rev-vdW-DF2 run on clean (110) facet of RuAl, ordered monolayer of the carboxylic acid C13H23F3O2 (R-COOH → RCOO* + ½ H2, R = 12,12,12-trifluorododecyl), 3.19 molecules per nm², 2 per cell (remark: this kind of calculation missed its lab check; r2SCAN+rVV10's magnetism here may be an artefact) finished: ML thickness (top atom of uncoated substrate to top atom of film, leaving out H) = 12.5 Å
rev-vdW-DF2 run on hydroxylated α-Al2O3(1-102) surface, 4.1 terminal OH groups and 4.1 bridging OH groups per nm², ordered monolayer of the aminosilane C14H16F17NSi (O-H* + R-SiMe2(NMe2) → O-SiMe2R* + HNMe2, R = 1H,1H,2H,2H-perfluorodecyl), 2.05 molecules per nm², 1 per cell (remark: this kind of calculation missed its lab check) finished: ML thickness (top atom of uncoated substrate to top atom of film, leaving out H) = 10.3 Å
rev-vdW-DF2 run on bare (100)-oriented copper surface, ordered monolayer of the thiol C6HF5S (R-SH → RS* + ½ H2, R = pentafluorophenyl), 3.16 molecules per nm², 2 per cell (remark: this kind of calculation missed its lab check; without the metal adatoms that real thiolates bind) finished: ML thickness (top atom of uncoated substrate to top atom of film, leaving out H) = 7.4 Å
rev-vdW-DF2 run on bare (111)-oriented platinum surface, ordered monolayer of C6H6O (R-OH → RO* + ½ H2, R = phenyl), 4.28 molecules per nm², 2 per cell (remark: this kind of calculation missed its lab check) finished: ML thickness (top atom of uncoated substrate to top atom of film, leaving out H) = 4.9 Å